crystal  functional  result
lanthanum vanadate (011) [P21/c]/copper gallium diselenide (101) [I-42d] interface  r2SCAN+rVV10 with HSE06 band edges  VBO (LaVO4 − CuGaSe2) -3.22 eV; CBO (LaVO4 − CuGaSe2) 0.530 eV
zinc aluminum selenide (001) [I-4]/K2HgO2(001) [I4/mmm] interface, coincidence cell 2  r2SCAN+rVV10 with HSE06 band edges  VBO (ZnAl2Se4 − K2HgO2) 0.777 eV; CBO (ZnAl2Se4 − K2HgO2) 0.719 eV